Computed values

crystal  space group  theory  result
α-(UO$_{2}$)$_{2}$(C$_{2}$O$_{4}$)(OH)$_{2}$·2H$_{2}$O  -  r²SCAN+rVV10  shear modulus of elasticity 17.0 GPa; Young's modulus 43.3 GPa; Poisson ratio (ν) 0.27; volumetric mass density 4.61 g/cm3; hydrostatic bulk modulus 25.7 GPa; elastic anisotropy index Aᵁ 3.4
V$_{5}$W$_{4}$Ru  P4/mmm, no. 123  r2SCAN  N_3d(E$_{F}$) of V in states/(eV·V atom) 0.47; N_5d(E$_{F}$) of W in states/(eV·W atom) 0.37; N_4d(E$_{F}$) of Ru in states/(eV·Ru atom) 0.27
CuAsO$_{4}$  I$\bar{4}$, no. 82  r²SCAN with spin–orbit coupling  valence-band spin splitting 0.00 meV; CB spin splitting 9 meV
CoRu$_{2}$Al$_{3}$  P4/mmm, no. 123  r2SCAN  Co 3d PDOS per atom integrated over occupied states 8.0; Co 3d-band center vs. E$_{F}$ (occupied states) -1.63 eV; Ru 4d PDOS per atom integrated over occupied states 7.6; Ru 4d-band center vs. E$_{F}$ (occupied states) -2.16 eV; Al 3p PDOS per atom integrated over occupied states 2.1; Al 3p-band center vs. E$_{F}$ (occupied states) -3.82 eV
Ba3Cd2As4  C2/m  r²SCAN+rVV10  shear modulus of elasticity 27.6 GPa; Young's modulus 68.9 GPa; Poisson ratio (ν) 0.25; volumetric mass density 5.87 g/cm3; hydrostatic bulk modulus 45.9 GPa; elastic anisotropy index Aᵁ 0.31
Ir$_{2}$GeSi  P2$_{1}$/m, no. 11  r2SCAN  mean net atomic charge of Ir from Bader analysis -1.00 e; mean net atomic charge of Ge from Bader analysis 0.56 e; mean net atomic charge of Si from Bader analysis 1.45 e
K$_{3}$TlCe$_{2}$Se$_{6}$  C2/m, no. 12  r²SCAN+rVV10  distance to the convex hull 23 meV per atom; E$_{coh}$ 4.10 eV per atom; volumetric mass density 4.83 g/cm3; formation energy per atom including spin-orbit coupling -1.592 eV per atom
Ti$_{4}$GaSi$_{7}$  I$\bar{4}$m2, no. 119  r2SCAN  N_3d(E$_{F}$) of Ti in states/(eV·Ti atom) 0.57; N_4s(E$_{F}$) of Ga in states/(eV·Ga atom) 0.005; N_4p(E$_{F}$) of Ga in states/(eV·Ga atom) 0.059; N_3p(E$_{F}$) of Si in states/(eV·Si atom) 0.080
Ag3BrCl3  P21/m  r²SCAN+rVV10  shortest Ag–Cl distance 2.57 Å; shortest Ag–Br distance 2.60 Å
BaHo2Te4  Pnma  r²SCAN+rVV10  electron mass parallel to the b-axis 0.22 mₑ; m$_{e}$*[001] 0.59 mₑ; m$_{e}$* along a 1.0 mₑ
C$_{12}$H$_{10}$CuIN$_{4}$  P$\bar{1}$, no. 2  r²SCAN+rVV10  H 1s PDOS per atom integrated over occupied states 0.7; mean energy of the filled hydrogen 1s states measured from the valence band edge -7.69 eV; I 5p PDOS per atom integrated over occupied states 5.7; mean energy of the filled iodine 5p states measured from the valence band edge -1.76 eV
AuSnF  C2, no. 5  r2SCAN  reflectivity (450 nm) 46 %; reflectivity (550 nm) 54 %; reflectivity (633 nm) 53 %; reflectivity (650 nm) 52 %
Sr$_{4}$Cu$_{3}$Zn  Pmm2, no. 25  r2SCAN  bare Drude plasma energy 3.77 eV; minimum principal-axis bare plasma energy ħω_p,min 2.80 eV; first (lowest) plasmon energy 5.56 eV; LSPR quality factor −ε′/ε″ (λ = 633 nm) 0.94; solar-weighted absorptance of an optically thick sample 34 %; visible light transmittance of a 10 nm film 46 %
GdBe$_{3}$As$_{3}$  R$\bar{3}$, no. 148  r2SCAN  m$_{n}$* parallel to the (001) plane 0.34 mₑ; m$_{e}$*[001] 2.1 mₑ
KAsP$_{2}$S$_{6}$  P2$_{1}$, no. 4  r²SCAN+rVV10  shortest P–S distance 1.96 Å; shortest As–S distance 2.32 Å; shortest K–S distance 3.17 Å
C$_{24}$H$_{16}$CoN$_{10}$Se$_{2}$  P$\bar{1}$, no. 2  r²SCAN+rVV10  EFG V$_{zz}$ (Co) -12.3 ×10²¹ V/m²; asymmetry parameter of the electric field gradient at Co 0.44; Co quadrupolar coupling constant C$_{Q}$ (absolute value) 125 MHz; position of the highest-frequency peak in the cobalt NQR spectrum 26.3 MHz; EFG V$_{zz}$ (Se) 54.6 ×10²¹ V/m²; asymmetry parameter of the electric field gradient at Se 0.05